Simulation summary

Sc2CrRh5B2 (space group P4/mbm, No. 127) was studied in r²SCAN, where its electrons per atom (filled shells, Sc 3d) equals 1.7, its band centre from the Fermi level (filled shells, Sc 3d) equals -2.76 eV, its electrons per atom (filled shells, Cr 3d) equals 4.8, its band centre from the Fermi level (filled shells, Cr 3d) equals -1.85 eV, its electrons per atom (filled shells, Rh 4d) equals 8.3 and its band centre from the Fermi level (filled shells, Rh 4d) equals -3.18 eV.
Within r²SCAN+rVV10, (C10H10N2)(C4O4) (space group P-1) is found to have an electrons per atom (filled shells, N 2p) of 3.4 and a band centre from the valence band top (filled shells, N 2p) of -6.48 eV.